| crystal | symmetry | case | theory | remark | ω_max(Γ) [cm^-1] |
|---|---|---|---|---|---|
| Pb2MgSSe2 | Imm2 | - | DFT-PBEsol | without LO-TO splitting | 218 |
| Mn2CoGa | F-43m | (001)-plane biaxial strain: +2.4% | DFT-HSE06 | without LO-TO splitting | 247 |
| MgY3S | Pm-3m | - | DFT-r2SCAN | without LO-TO splitting | 394 |
| CdZn2SeTe2 | P2 | - | DFT-HSE06 | without LO-TO splitting | 198 |
| HfRu2Si2 | I4/mmm | - | SevenNet-0 (machine-learned potential) | without LO-TO splitting | 466 |
| Al4NP2Bi | P-4m2 | on the lattice of Al4NP2Sb | DFT (LDA) | without LO-TO splitting | 489 |
| Hg2CuTi-type Ti2CoGe | - | - | DFT-r2SCAN | without LO-TO splitting | 292 |
| Zn6ZrO8 | Fm-3m | - | rigid-ion Morse (force field) | without LO-TO splitting | 914 |
| MgBe2ZnS4 | P-42m | - | DFT (LDA) | without LO-TO splitting | 571 |
| In4AlP4Sb | Imm2 | - | DFT-PBEsol | without LO-TO splitting | 385 |
| Ir5Pt3 | P4/mmm | at the lattice parameters of Ir5Rh3 | DFT-PBEsol | without LO-TO splitting | 222 |
| Ba2MnZn2As2O2 | I4/mmm | +1% biaxial strain in the (001) plane, other dimensions held | DFT-PBEsol | without LO-TO splitting | 360 |
| Fe2Ni | Fd-3m | - | EAM (force field) | without LO-TO splitting | 498 |
| SrZn2GaSi | I4mm | - | DFT (LDA) | without LO-TO splitting | 344 |
| InAuSb2 | P-4m2 | - | DFT-PBEsol | without LO-TO splitting | 191 |
| α-Bi2SeO5 | - | uniaxial strain ∥ [001]: -0.8% | MACE-MPA-0+D3(BJ) (machine-learned potential) | without LO-TO splitting | 777 |